Simulation summary

## beta-Si3N4, Na substitutional on Si (Na_Si), q = -3
DFT-PBEsol results
remark: its small supercell probably lowers the symmetry
Na-N bond length (2 nearest N atoms): 2.05 Å
longitudinal force constant Φ_L(Na–N) for the 2 N atoms nearest to Na: 8.2 eV/Å²
Na–N distance (3rd nearest N atom): 2.07 Å
Na–N stretching force constant for the 3rd nearest N atom: 7.6 eV/Å²
d(Na–N) for the 4th nearest N atom: 2.09 Å
spring constant along the line from sodium to the 4th closest nitrogen atom: 7.1 eV/Å²

## AlN, Na substitutional on Al (Na_Al), q = -2
DFT-HSE06 results
Na-N bond length (3 nearest N atoms): 2.15 Å
longitudinal force constant Φ_L(Na–N) for the 3 N atoms nearest to Na: 5.6 eV/Å²
d(Na–N) for the 4th nearest N atom: 2.20 Å
spring constant along the line from sodium to the 4th closest nitrogen atom: 4.3 eV/Å²